Calculated properties

Calculations on Ca4Te3O (space group Pm-3m) with WC (remark: doubtful: it includes the strain energy of another functional's geometry) yield an energy relative to the composition-weighted average of CaO and CaTe in their Fm-3m forms of 428.6 meV/atom.
Calculations on Ca2TeO (space group P4/mmm) with PET-MAD-S 1.6 (machine-learned potential) (remark: doubtful: the cell and its end members may not have kept one structure) yield an energy relative to the composition-weighted average of CaO and CaTe in their Fm-3m forms of 707.3 meV/atom.